Computed values

compound; space group; system; functional; remark; result
CaBiS2Br(100) surface; C2/m, monoclinic; 13.2-Å-thick slab; DFT-HSE06; -; theoretical lowest direct band-gap energy E_dir 2.073 eV
HfTiVS4Te2; Cm; -; r2SCAN+D3(BJ); -; atomic volume 22.9 Å³ per atom
TiTaZnC; -; (11-20) film, about 9 Å thick (on the ordered crystal's own axes), with Zr for the outermost Ti; DFT-PBEsol; -; E_vac − E_F 3.04 eV
In5N4P; Cm, monoclinic; substitutional S on the N site (site 4 of 4), 1 out of 12; DFT-PBEsol; -; D(E) averaged from about 0.4 eV below to about 0.4 eV above E_F 0.112 states/eV per atom
Mg2RhAu; P4/mmm, tetragonal; neutral Mg-on-Rh antisite, 32-atom cell, μ_i = μ_i(pure element); optB88-vdW; doubtful: it includes the strain energy of another functional's geometry; energy of formation 1.33 eV
GeAl2O4; Ama2, orthorhombic; substitutional Cd on the Al site, 1 out of 12; DFT-r2SCAN; -; "theoretical max. energy gap near E_F 2.549 eV; theoretical energy separation between the highest filled and lowest empty states 1.281 eV"
NbW3Mo6(010) surface; P21/m, monoclinic; 8.9-Å-thick slab; HSE12s; doubtful: it includes the strain energy of another functional's geometry; surface energy 3.44 J/m²
ZnSnGeO5; C2/c, monoclinic; -; DFT (LDA); -; m_e* 0.26 m_e
CuPtSb(110) surface; F-43m, cubic; 10.7-Å-thick slab; HSEsol; doubtful: it includes the strain energy of another functional's geometry; surface energy 1.08 J/m²
MgTl2SiTe4; I-42m, tetragonal; -; DFT-PBEsol; -; Debye temperature (elastic) 146.5 K
Cu2AlBS4(100) surface; I-4, tetragonal; 5.1-Å-thick slab; DFT-HSE06; doubtful: the cells may differ in a second way, such as a distortion that only some of them made, so their differences needn't come from the stated change; theoretical lowest direct band-gap energy E_dir 2.701 eV
Sr2PdZn5; P21/m, monoclinic; -; optB88-vdW; -; D(E) averaged from about 0.4 eV below to about 0.4 eV above E_F 0.480 states/eV per atom
Cd3Zn5S4Te4; P3m1; Sb substituting for Te (site 4 of 4), 1 in 12; DFT-PBEsol; doubtful: the moment doesn't fit the electron count, so bands are partly filled on this k-mesh; "net spin magnetisation per cell 0.778 μB; maximum site-projected spin moment 0.105 μB"
Rh3NiZn4; P4/mmm; Ga substituting for Zn (14-fold site), 25% Ga; PBEsol+SOC; -; D(E) averaged from about 0.4 eV below to about 0.4 eV above E_F 0.504 states/eV per atom
BaIrGa2; P63/mmc, hexagonal; substitutional Zn on the Ga site, 1 out of 16; r2SCAN+rVV10; -; substitutional energy 0.58 eV
In2TaNbN4; P-6m2; -; PET-OMAD-S (machine-learned potential); -; formation energy per atom -0.47 eV per atom